With optB88-vdW, we obtain for the (010) surface plane of monoclinic SrS2 (strontium disulfide) [C2/c] (9.0 Å film) an ionization potential (IP) of 4.45 eV.

With GGA-PBEsol, we obtain for the (11-20) surface plane of rhombohedral Hf3N4 (hafnium(IV) nitride) [R-3m] (8.5 Å film) an ionization potential (IP) of 3.41 eV.

Calculations on trigonal ordered In0.25Al0.75P0.25As0.75(11-20) surface [P3m1] (4.0 Å film) with r2SCAN+D3(BJ) yield an ionization potential (IP) of 5.90 eV.

Calculations on monoclinic ordered Zr0.5Ti0.5O2(001) surface [P21] (5.1 Å film) with GGA-PBEsol yield an ionization potential (IP) of 4.71 eV.

Calculations on the (100) surface plane of tetragonal AcOCl (actinium oxychloride) [P4/nmm] (10.5 Å film) with HSE06 yield an ionization potential (IP) of 6.00 eV.

Calculations on monoclinic ordered In0.8Al0.2As0.6Sb0.4(010) surface [Cm] (6.5 Å film) with LDA yield an ionization potential (IP) of 5.02 eV.

With r2SCAN+D3(BJ)+SOC, we obtain for the (010) surface of Zn3SSe2 [Cc] (17.6 Å film) an ionization potential (IP) of 5.97 eV.

Calculations on a thin film exposing the (010) face of Ag2Cu2TeO6 (about 9 Å thick (on the ordered crystal's own axes)) with HSE06 (remark: not the ground state) yield an ionization potential (IP) of 5.72 eV.

Calculations on a two-dimensional (2D) nanosheet of orthorhombic ordered GeSe0.5Te0.5 [Pmc21] (1 layer) with TASK (remark: doubtful) yield an ionization potential (IP) of 4.11 eV.

Calculations on monoclinic Tl2WCl4Br2(110) surface [C2/m] (11.4 Å film) with HSE06 yield an ionization potential (IP) of 4.91 eV.

Calculations on monoclinic ordered ZnSe0.5Te0.5(010) surface [Cm] (4.1 Å film) with SG4 yield an ionization potential (IP) of 5.51 eV.

With optB88-vdW, we obtain for tetragonal KCdAs(100) surface [P4/nmm] (9.0 Å film) an ionization potential (IP) of 3.12 eV.